{"formula": "gaseous WCl5(NiPr2)", "case": "name: pentachloro(diisopropylamido)tungsten", "xc": "ωB97X-D3(BJ)", "shortest W-Cl distance (center to ligand) [Å]": 2.297, "longest W-Cl distance (center to ligand) [Å]": 2.334, "W-N distance [Å]": 1.919, "smallest Cl-W-Cl angle [degrees]": 87, "largest Cl-W-Cl angle [degrees]": 177, "smallest Cl-W-N angle [degrees]": 91}
{"formula": "monoclinic HfO2(010) between W(110) electrodes with 5.6 more O per nm²", "case": "W atom (bonded to 1 H at 1.86 Å and 10 W at 2.66 to 3.23 Å; bonded to the added H; 2.1 Å into the electrode from the electrode's outer plane) at interstitial H (3.3 Å into the electrode from the electrode's outer plane) in a stack", "xc": "r²SCAN ΔSCF", "remark": "atoms' shifts narrowly missed their lab check; one small model of the interface", "core-level W 4f7/2 binding energy (from the Fermi level, calibrated to one measured line) [eV]": 31.24, "core-level W 4f binding-energy shift (relative to the mean line inside the electrode without the defect) [eV]": 0.14}
{"formula": "B1 magnesium oxide", "case": "boron-sodium pair (B_Mg–Na_Mg), charge-state-specific ground-state geometry", "xc": "DD-r²SCAN", "remark": "not checked against measurements", "relaxation volume (charge 0) [Å³]": 5.9, "slope of the formation energy with tensile biaxial strain in the (001) plane (charge 0, minimum over orientations) [meV/%]": -99, "slope of the formation energy with tensile biaxial strain in the (001) plane (charge 0, maximum over orientations) [meV/%]": -79, "slope of the formation energy with tensile strain under uniaxial stress along [110] (charge 0, minimum over orientations) [meV/%]": -77, "slope of the formation energy with tensile strain under uniaxial stress along [110] (charge 0, maximum over orientations) [meV/%]": 3}
{"formula": "gallium antimonide (GaSb)", "sg": "No. 216", "case": "knocked-on antimony atom, 144-atom simulation box at 0 K, one trajectory at recoil energy 15.7 eV, 4 bonded Ga neighbours, knock-on along [0.17 -1 0.01] at 48° to the direction towards one of them, Ga atom 4.8 Å forward along the recoil axis and 1.8 Å off it", "xc": "r²SCAN molecular dynamics", "distance of the struck atom from its site (at 78.28 fs) [Å]": 3.03, "distance of the struck atom from its site (at 120.02 fs) [Å]": 3.86, "distance of the struck atom from its site (at 172.52 fs) [Å]": 4.11, "distance of the struck atom from its site (at 255.02 fs) [Å]": 4.34, "distance of the struck atom from its site (at 382.52 fs) [Å]": 4.32, "distance of the struck atom from its site (at 577.52 fs) [Å]": 3.35}
{"formula": "4H-silicon carbide", "case": "nitrogen interstitial (Nᵢ), 4H phase, 1 × 10^20 cm^-3 of defects with charge -1, ignoring scattering by free carriers, mean over crystal directions", "xc": "HSE06 (partly with r²SCAN force constants) + T-matrix and Boltzmann transport", "remark": "the same calculation in r2SCAN missed its lab check on dopants that give free carriers; the defect's scattering is probably a little low; from a small supercell, whose images affect the defect strongly", "lattice thermal conductivity at 200 K [W/(m K)]": 271, "lattice thermal conductivity at 400 K [W/(m K)]": 138, "lattice thermal conductivity at 600 K [W/(m K)]": 97.3}
{"formula": "HfO₂(1̄11) (monoclinic, hydroxylated, 2.3 terminal OH nm⁻² + 2.3 bridging OH nm⁻²)", "case": "Cl atom (bonded to Ta, and to Hf of the surface; Cl-Ta 2.48 Å, Cl-surface Hf 2.62 Å) of intact adsorbed TaCl5, θ = 0.76 nm⁻²", "xc": "r²SCAN ΔSCF on r²SCAN+rVV10 geometries", "remark": "not checked against measurements; a bond of the surface opens", "core-level Cl 2p3/2 binding-energy shift (relative to Cl bonded to Ta in gaseous TaCl5, a mean over 5 such atoms) [eV]": -1.74, "initial-state part of the Cl 2p3/2 shift (relative to Cl bonded to Ta in gaseous TaCl5, a mean over 5 such atoms) [eV]": -0.66, "final-state (screening) part of the Cl 2p3/2 shift (relative to Cl bonded to Ta in gaseous TaCl5, a mean over 5 such atoms) [eV]": -1.08}
{"formula": "amorphous InGaZnO₄ surface model (OH coverage = 6.9 nm⁻²)", "case": "band of the bend of OH bonded to two Zn (one mode per cell) at the reacting site after the step O-H* + TiCl4 → O-TiCl3* + HCl, lateral cell size 1.2 nm²", "xc": "rev-vdW-DF2", "remark": "such values missed their lab check in r2SCAN+rVV10; one small patch, and a learned potential made the glass; the product may have lower forms", "harmonic wavenumber [cm-1]": 787}
{"formula": "Ge(100)-2×1 with the dangling bond of every dimer atom saturated by one H", "case": "etch step (*Ge)2(*GeH)GeH + H2O(g) + H2O(g) → (*Ge)2GeH(OH) + *GeH2 + H2O(g) (H2O breaking the Ge-Ge dimer bond, with a second H2O as the proton's relay), periodic slab with a lateral area of 1.28 nm²", "xc": "HSE06-D3(BJ)//r²SCAN+rVV10", "remark": "r2SCAN+rVV10 missed its lab check on barriers", "activation barrier (from the adsorbed state) [eV]": 1.24, "overall barrier (largest rise from any state to a later one, desorption included) [eV]": 1.24}
{"formula": "a Ga dangling bond (backed by three As) with added Cl near the interface of Al2O3 on In0.5Ga0.5As(110)", "case": "1.1 Å into the In0.5Ga0.5As from interface 1, the upper (110) face of In0.5Ga0.5As against Al2O3", "xc": "HISS", "remark": "one site in one model; shallow levels aren't counted; a lower structure may be missing; the passivant also bonds to other atoms", "stable charge across the gap of In0.5Ga0.5As [e]": 0.00}
{"formula": "the reaction Ru(CH2CHCH2)2(cod)* → Ru(CH2CHCH2)(CH2CHCH)(cod)* + H* on Ru(0001) precovered with 10.1 H per nm²", "case": "1.59 nm² cell, cod: 1,5-cyclooctadiene", "xc": "RPBE//rev-vdW-DF2", "remark": "the search may have missed a lower arrangement of the layer; the barrier may be too low, as DFT didn't follow the whole path", "energy of the transition state less that on the clean surface, both relative to the gas [eV]": 0.61}
{"formula": "(101)-oriented alpha-cristobalite SiO₂ with a silanol number of 4.9 OH/nm2 (all single silanols)", "case": "reaction Sn-O-H* + Zr(NMe2)4 → Sn-O-Zr(NMe2)3* + HNMe2 (next cycle's ligand exchange; following O-H* + SnCl4 → O-SnCl3* + HCl and then O-SnCl3* + H2O → O-SnCl2(OH)* + HCl and then O-SnCl2(OH)* + H2O → O-SnCl(OH)2* + HCl and then O-SnCl(OH)2* + H2O → O-Sn(OH)3* + HCl; the grafted Sn is bonded to one O and one OH of the surface), periodic cell with a 1.63 nm² cross section", "xc": "RPBE//r²SCAN+rVV10", "remark": "not checked against measurements; the starting surface has a lower form", "adsorption energy before reaction (negative if bound) [eV]": -0.37, "reaction energy (from the separated reactants to the separated products) [eV]": -0.76, "reaction energy (from the separated reactants to the adsorbed products, before desorption) [eV]": -1.35, "desorption energy of the gaseous product [eV]": 0.59}
{"formula": "iridium monosilicide (IrSi)", "sg": "No. 62", "case": "MnP-type phase, cell edges b < a < c, stretched along [010] with zero transverse and shear stresses", "xc": "RPBE", "remark": "past the first instability in r2SCAN", "true tensile stress (at 30% tensile strain) [GPa]": 18.4}
{"formula": "hafnium carbide (HfC)", "sg": "No. 225", "case": "vacancy-assisted iridium migration, substitutional on the Hf site, paired with V_Hf", "xc": "r2SCAN meta-GGA", "Bader charge of Ir (in the lowest state) [e]": -0.08, "magnetic moment of Ir (in the lowest state) [μB]": 0, "relaxation volume (in the lowest state) [Å³]": -4.0, "shortest Ir-C distance (in the lowest state) [Å]": 2.27}
{"formula": "polar Pca2₁ phase of ZrO₂ with 6.25 cat.% Sr and 12.5 cat.% Nb", "case": "stress-free, single Zr₂₆Nb₄Sr₂O₆₄ special quasirandom structure, collective polarization reversal through the nonpolar tetragonal intermediate", "xc": "r²SCAN+rVV10", "remark": "this method missed its lab check; the tetragonal structure is distorted; real films switch at far lower fields", "intrinsic coercive field from the path's steepest slope (forward) [MV/cm]": 7.2, "intrinsic coercive field from the path's steepest slope (backward) [MV/cm]": 11.3}
{"formula": "GaAs(110) slab, initially bare, with H surface coverage of 8.9 atoms per square nanometre", "case": "lateral cell area of 1.35 nm²", "xc": "r²SCAN+rVV10", "mean Bader charge before the modification (surface Ga bonded to 1 H of the added atoms) [e]": 0.68, "mean Bader charge after the modification (surface Ga bonded to 1 H of the added atoms) [e]": 0.89, "mean length of the intact back bonds to As before the modification (surface Ga bonded to 1 H of the added atoms) [Å]": 2.416, "mean length of the intact back bonds to As after the modification (surface Ga bonded to 1 H of the added atoms) [Å]": 2.451}
{"formula": "Si dangling bond (backed by three C) with N in place of the Si near the interface of SiO2 on the polar faces of 4H-SiC (model 2)", "case": "0.8 Å deep in 4H-SiC, interface 1, Si-face (0001) 4H-SiC/SiO₂", "xc": "HSE06 hybrid DFT", "remark": "one site in one model", "net spin moment (charge state -1) [μB]": 1, "length of the N atom's shortest bond, to C (charge state -1) [Å]": 1.496, "intrinsic atomic orbital (IAO) charge of the N atom (charge state -1) [e]": -0.32, "largest Hirshfeld spin of one atom, on N (charge state -1) [μB]": 0.55}
{"formula": "non-crystalline Ga-Zn oxide of metal composition Ga:Zn = 1:2", "case": "Ga atom (bonded to 4 O at 1.83 to 1.89 Å) (the lower in coupling of 2 such), quenched structure 5, no defects", "xc": "LAK on r²SCAN geometries", "remark": "such values missed their lab check; a learned potential made the glass", "quadrupole coupling C_Q of ⁷¹Ga [MHz]": -7.1}
{"formula": "reaction Ni(CH2CHCH)(Cp)* → Ni(Cp)* + CH2CHCH* on Al-terminated NiAl(100)", "xc": "rev-vdW-DF2", "remark": "this method missed its lab check; an earlier saddle may be higher", "activation barrier from the adsorbed reactant [eV]": 0.23}
{"formula": "interstitial H near the interface of SiO2 on GaN(1-100)", "case": "3.5 Å into the amorphous SiO2 from interface 2, bonded to 1 O at charge +1, bonded to 1 Si at charge -1", "xc": "HSE06 hybrid DFT", "remark": "one site in one model; one charge is only metastable; its depth differs with its charge; this method missed its lab check; includes rebonding", "mass-weighted displacement ΔQ between the charge states (+1/0) [amu^½ Å]": 3.1}
{"formula": "a-SiC:H with 42 at.% H (modeled as Si₄₀C₄₄H₆₀)", "case": "reaction Si-C + HCl → Si-Cl + H-C of one molecule with one Si-C bond, typical-bond average, N = 3", "xc": "r²SCAN+rVV10", "remark": "this method missed its lab check on reaction energies; the glass is a bond-switching model; many such bonds gave no path", "reaction energy (from the free gas and the empty glass, negative if favourable) [eV]": 0.84}
{"formula": "surface obtained by adding 7.3 Cl atoms per nm² to bare Al(111)", "case": "recoil ejection of AlCl from the surface, kick along the outward normal to the group fragment of 1 Al and 1 Cl as a whole with ligands that it shared with its neighbours, which has 8 Al-Al and 1 Cl-Al bonds to the surface and whose Al lies 5.72 Å below the highest atom, 0.83 nm² cell at 0 K", "xc": "r²SCAN molecular dynamics", "remark": "not checked against measurements", "outward kinetic energy left to the fragment of 1 Al and 1 Cl once it has escaped (estimated after a recoil of 3.503 eV) [eV]": 0.23, "outward kinetic energy left to the fragment of 1 Al and 1 Cl once it has escaped (estimated after a recoil of 3.658 eV) [eV]": 0.48, "outward kinetic energy left to the fragment of 1 Al and 1 Cl once it has escaped (estimated after a recoil of 3.989 eV) [eV]": 0.90}
{"formula": "all-amorphous Hf₀.₅Zr₀.₅O₂-on-SiO₂ stack", "case": "O atom (bonded to 1 H at 0.97 Å and 3 Hf at 2.15 to 2.35 Å; bonded to the added H; 4.4 Å into the amorphous Hf0.5Zr0.5O2 from the interface) at interstitial H (charge +1; 4.6 Å into the amorphous Hf0.5Zr0.5O2 from the interface) in a stack", "xc": "HSE06 ΔSCF", "remark": "atoms' shifts narrowly missed their lab check; one small model of the interface", "core-level O 1s binding-energy shift (relative to the same atom without the defect) [eV]": 2.56}
{"formula": "MgZnO₂ (Pmc21) with 12.5% of the Mg sites occupied by Hf (2.6×10²¹ cm⁻³)", "case": "ordered alloy, neutral dopant supercell, cell not relaxed after doping (undoped r2SCAN lattice), m site, no spin-orbit", "xc": "r2SCAN meta-GGA", "remark": "not checked against measurements; the host is distorted throughout the cell; one dopant per cell can't show mixed charge states", "number of free carriers per dopant in the host's bands": 0.00}
{"formula": "Ni2Si", "sg": "Pnma", "case": "B trapped at a vacancy of Ni, the lowest of the inequivalent Ni sites", "xc": "PBEsol on rescaled r²SCAN geometries", "remark": "not checked against measurements; includes the vacancy's move to another kind of site", "log10 of the vacancies per host atom needed to trap half of the B (100 °C)": -12.0, "log10 of the vacancies per host atom needed to trap half of the B (400 °C)": -6.9, "log10 of the vacancies per host atom needed to trap half of the B (800 °C)": -4.6}
{"formula": "Si(100)-(2×1), with one I on each dimer atom", "case": "etch step (*Si)2(*SiI)SiI + H2O(g) → (*Si)2SiI(OH) + *SiHI (H2O breaking the Si-Si dimer bond), 1.18 nm² cell", "xc": "r²SCAN+rVV10", "remark": "this method missed its lab check on barriers; a higher saddle may lie on the way; a lower path may exist; includes the strain of a crowded layer", "activation barrier (from the adsorbed state) [eV]": 2.34, "transition-state energy (relative to the separated reactants) [eV]": 2.15, "reverse barrier [eV]": 1.48}
{"formula": "the reaction SiH2Cl2* → SiH2Cl* + Cl* on Si-terminated PtSi(011) (axes b < a < c) precovered with 15.8 Si per nm²", "case": "1.58 nm² cell", "xc": "optB88-vdW//rev-vdW-DF2", "remark": "the same calculation in rev-vdW-DF2 missed its lab check on clean surfaces' barriers; the surface itself rearranges; the layer rearranges into a lower form than its reference; the search may have missed a lower arrangement of the layer", "reverse activation barrier from the separately adsorbed products [eV]": 1.99}
{"formula": "clean Ta(110)", "case": "Cl atom (bonded to 3 Ta of the surface; one of 2 alike) of the adsorbed product of the step SiH2Cl* → SiH2* + Cl* (earlier: SiH2Cl2 dissociates at its bond to Cl), θ = 0.81 nm⁻²", "xc": "r²SCAN on r²SCAN+rVV10 geometries", "remark": "the product may have lower forms", "Bader charge of Cl (ground state) [e]": -0.72, "Bader charge of Cl (with the core hole, counting its charge) [e]": -0.17, "adsorbate's gain of Bader electrons with the core hole (which overstates the charge transfer)": 0.48}
{"formula": "N(CH₃)₂ adsorbed on the Si-terminated NbSi₂(101̄2) surface pre-covered by 5.9 N nm⁻²", "case": "simulation cell of 1.53 nm² in the surface plane", "xc": "RPBE//rev-vdW-DF2", "remark": "the same calculation in rev-vdW-DF2 missed its lab check on clean surfaces; the surface itself rearranges; the layer has a lower arrangement that the search missed", "formation energy (against CH4(g), NH3(g) and H2(g)) [eV]": 1.82, "change in adsorption energy from the clean surface (positive if weaker) [eV]": 0.07}
{"formula": "hydroxylated α-Al₂O₃(0001) surface with 15.3 bridging OH groups per nm²", "case": "C atom (bonded to 2 H, O and C; C-O 1.40 Å, C-C 1.52 Å) of intact adsorbed Ti(OEt)4, θ = 0.73 nm⁻²", "xc": "r²SCAN ΔSCF on r²SCAN+rVV10 geometries", "remark": "not checked against measurements", "core-level C 1s binding-energy shift (relative to C bonded to 2 H, O and C in gaseous Ti(OEt)4) [eV]": -0.21, "initial-state part of the C 1s shift (relative to C bonded to 2 H, O and C in gaseous Ti(OEt)4) [eV]": 0.49, "final-state (screening) part of the C 1s shift (relative to C bonded to 2 H, O and C in gaseous Ti(OEt)4) [eV]": -0.70}
{"formula": "bare GaN(10-10)", "case": "Cl atom (in AlCl2; bonded to Al, and to Ga of the surface) of reacted AlCl3 (split into AlCl2 (on Ga and N) and Cl (on Ga)), coverage 1.01 per nm²", "xc": "PBEsol ΔSCF on r²SCAN+rVV10 geometries", "remark": "not checked against measurements; other products may be lower", "core-level Cl 2p3/2 binding-energy shift (relative to Cl bonded to Al in gaseous AlCl3) [eV]": -1.83}
{"formula": "ZrI3 adsorbed on Al-terminated D023-ZrAl3(110)", "xc": "RPBE//rev-vdW-DF2", "remark": "the same calculation in rev-vdW-DF2 missed its lab check on binding energies", "harmonic free energy of adsorption at 10 Pa (200 °C) [eV]": -0.79, "harmonic free energy of adsorption at 10 Pa (300 °C) [eV]": -0.51, "harmonic free energy of adsorption at 10 Pa (400 °C) [eV]": -0.24}
{"formula": "C54-type TiSi₂(001), clean and reconstructed, after O adsorption at 23.0 nm⁻²", "case": "lateral cell area of 1.57 nm²", "xc": "r²SCAN+rVV10", "remark": "a rebuilt layer, which a real surface needn't reach", "mean Bader charge before the modification (surface Si bonded to 4 O of the added atoms) [e]": -0.52, "mean Bader charge after the modification (surface Si bonded to 4 O of the added atoms) [e]": 3.35}